Task: estimate the r2SCAN on HSE06 geometries result for the Zn_{Al}–Zn_{Al} center in α-Al₂O₃ [R-3c, No. 167] (charge -1, spin 1/2, about C1 symmetry, nucleus: Zn with 6 O at 1.93 to 2.16 Å, part of the defect, 1.96 Å from the atom with the most spin) (remark: HSE06, which gave the structure, may spread the hole too far; the isotropic part lacks core polarization).
Answer: isotropic part of the zinc-67 hyperfine coupling -26.6 MHz and ⁶⁷Zn dipolar hyperfine coupling T (A∥ = a_iso + 2T) 9.14 MHz

Task: estimate the PBEsol on HSE06 geometries result for the Cu_{Zn}–S_{O} center in wurtzite ZnO (charge +2, spin 1/2, about C1 symmetry, nucleus: Zn with 4 O at 1.91 to 2.03 Å and 1 Cu at 2.59 Å, 2.59 Å from the atom with the most spin) (remark: the isotropic part lacks core polarization).
Answer: isotropic part of the zinc-67 hyperfine coupling -4.14 MHz and ⁶⁷Zn dipolar hyperfine coupling T (A∥ = a_iso + 2T) 1.10 MHz